First-principles data

ordered Cd0.5Mg0.5S0.5Te0.5 (Pmm2, no. 25), -1.5% isotropic strain within the (100) plane by revPBE0 -> computed smallest direct gap 2.556 eV
ordered Cd0.75Zn0.25S0.75Te0.25 (P3m1, no. 156), -3% isotropic strain within the (0001) plane by DFT-HSE06 -> computed smallest direct gap 0.379 eV
SrGaAlTeSe3 (Aem2, no. 39), in the unit cell of SrInAlTeSe3 by HISS -> computed smallest direct gap 2.575 eV
HfPbGe2O8 (P2/m), on the lattice of HfSnGe2O8 by DD-r²SCANH -> computed smallest direct gap 3.367 eV